Compound; System; Method; Remark; Activation barrier from the adsorbed reactant [eV]; Reverse activation barrier from the separately adsorbed products [eV]; Energy of the transition state less that on the clean surface, both relative to the gas [eV]
loss of one H atom from adsorbed H2O to the Rh(211) surface, leaving OH* and H*, at a CH2CHCH2 precoverage of 2.8 per nm²; surface cell area 1.07 nm²; r²SCAN+rVV10//rev-vdW-DF2; "the same calculation in rev-vdW-DF2 missed its lab check on clean surfaces' barriers; the slab's lower magnetic state isn't used"; 0.77; 1.09; 0.30